Calculated properties

| compound | space group | case | theory | nearest-neighbour distance of In in the bulk, charge state -1 [angstrom] | net charge on the indium atom from Löwdin population analysis, for the bulk defect with total charge -1 [e] |
|---|---|---|---|---|---|
| hexagonal SiC | P6_3mc | indium replacing silicon at the carbon-core 90° Shockley partial basal dislocation, 4H polytype, Burgers vector 1/3⟨1-100⟩, line along ⟨11-20⟩, glide plane (0001), core structure: glide set, with the single-period reconstruction, one defect per 12.3 Å of line | r2SCAN meta-GGA | 2.12 | 0.66 |